Simulation summary

Compound & System & Method & Remark & Decimal log of the ratio of uptake rates on TiN(100) and on SiO2 at 250 °C & Decimal log of the ratio of uptake rates on TiN(100) and on SiO2 at 400 °C \\
\hline
bare TiN(100) vs. a-SiO2, σ(OH) = 4.1 nm⁻² & initial uptake of MoOCl4 after the inhibitor acetylacetone (enol) (100 Pa; a full layer wherever it stays), precursor at 10 Pa & transition-state theory on r2SCAN+rVV10 (no better than guessing on published processes) & this method missed its lab check on sticking probabilities; first steps on ideal surfaces, not a film's selectivity; one patch of a glass that a learned potential made; the slab has a lower form; this approach missed its lab check on selectivity; uptake on TiN(100) may be too high & 1.2 & 1.8 \\